## 3C-SiC [F-43m], Ru on C's site, neutral
DFT (r2SCAN) results
Ru self-force constant (same in all directions): 27.4 eV/Å²